Calculated properties

At the DFT (r2SCAN) level, a dilute O solute on N's site in Hf2TiN2 (space group C2/m) shows a heat of solution at saturation of 0.50 eV and a change of volume of -0.6 Å³ per solute atom. According to r²SCAN+rVV10 with HSE06 band edges, a Se vacancy in Ag2Ga2Te3Se (space group C2) has a transition level above valence band (+2/0) of 0.11 eV, a transition level below conduction band (+2/0) of 1.15 eV, a transition level above valence band (0/-1) of 0.47 eV, a transition level below conduction band (0/-1) of 0.79 eV, a transition level above valence band (-1/-2) of 1.09 eV and a transition level below conduction band (-1/-2) of 0.16 eV.